Within GGA-PBEsol, Ge3SiO8 (Cmmm) is found to have a heat of formation of -2.0 eV per atom. Within optB88-vdW, orthorhombic Sn1 Sr2 (#62) is found to have a heat of formation of -0.7 eV per atom.